DFT results

| Crystal | Space group | Case | Theory | Remark | Cohesive energy [eV per atom] | expt. |
|---|---|---|---|---|---|---|
| ICl | P21/c | - | r2SCAN+rVV10 | - | 1.63 | - |
| NaYTe4O10 | P4_2/nbc, #133 | - | r2SCAN+rVV10 | - | 4.48 | - |
| 7M weberite calcium pyrotantalate | - | - | DFT-r2SCAN | - | 6.95 | - |
| yttrium tetraboride | P4/mbm, #127 | - | r2SCAN+rVV10 | - | 6.58 | - |
| rutile titanium dioxide | P4_2/mnm, #136 | on the r2SCAN structure | RPA | - | 6.36 | cohesive energy 6.5805 eV per atom (rutile, 0 K) |
| Sc-Cu compound ScCu2 | I4/mmm, #139 | on the r2SCAN structure | RPA | - | 3.74 | - |
| potassium lead chloride | P2_1/c, #14 | - | r2SCAN+rVV10 | it relaxed far from the starting structure | 3.40 | - |
| Li2In2SiSe6 | Cc, #9 | - | r2SCAN+rVV10 | - | 3.58 | - |
| tetragonal CsPb2Br5 | I4/mcm, #140 | - | DFT-r2SCAN | - | 2.97 | - |
| europium bismuth tungsten oxide EuBiW2O9 | Pnma, #62 | - | r2SCAN+rVV10 | - | 6.06 | - |
| Rh-Ti-Sn compound Rh2TiSn | I4/mmm, #139 | - | DFT-r2SCAN | - | 5.46 | - |
| iridarsenite (iridium diarsenide) | P2_1/c, #14 | - | DFT-r2SCAN | - | 4.84 | - |